subsurface interstitial N under the Al-terminated γ-TiAl(110) surface, indices of the four-atom cell, 1.5 N atoms/nm², most stable site 2.15 to 5 Å deep by rev-vdW-DF2 → height of N relative to the top atomic plane of the clean surface -5.51 Å, N–Ti nearest-neighbour distance 2.04 Å, N–Al nearest-neighbour distance 2.06 Å, q_Bader(N) -2.15 e
interstitial nitrogen just below the Al/Ir-terminated (110) surface of IrAl, N coverage 5.9 atoms/nm² (3 per cell), most weakly bound atom at its most stable subsurface site within 2.15 Å of the surface, the rest staying adsorbed by rev-vdW-DF2 (remark: the layer reconstructs the surface, and other reconstructions may be lower) → height of N relative to the top atomic plane of the clean surface -0.93 Å, N–Al nearest-neighbour distance 1.93 Å, N–Ir nearest-neighbour distance 2.13 Å, shortest distance from this nitrogen atom to another nitrogen atom of the layer 2.76 Å, q_Bader(N) -1.43 e
the transition state for diffusion of N into the Si/Ti-terminated TiSi(210) surface, axes b < c < a, the most weakly bound atom of an adsorbed layer of 10.3 N atoms/nm² (10 per cell), with the others left on the surface, between its most stable site up to 2.15 Å deep and that 2.15 to 4.3 Å deep by rev-vdW-DF2 (remark: the layer reconstructs the surface, and other reconstructions may be lower) → height of N relative to the top atomic plane of the clean surface -3.69 Å, N–Si nearest-neighbour distance 1.72 Å, N–Ti nearest-neighbour distance 1.92 Å, shortest distance from this nitrogen atom to another nitrogen atom of the layer 4.68 Å, q_Bader(N) -1.81 e
TS geometry for migration of atomic nitrogen into the NiAl(100) surface terminated by Al, adsorbed nitrogen at 4.5 atoms per nm² (3 per cell), only the most loosely bound atom going subsurface, between its most favorable sites on the surface and at most 2.15 Å below it by rev-vdW-DF2 → height of N relative to the top atomic plane of the clean surface -0.55 Å, N–Al nearest-neighbour distance 1.84 Å, N–Ni nearest-neighbour distance 1.98 Å, shortest distance from this nitrogen atom to another nitrogen atom of the layer 3.06 Å, q_Bader(N) -1.96 e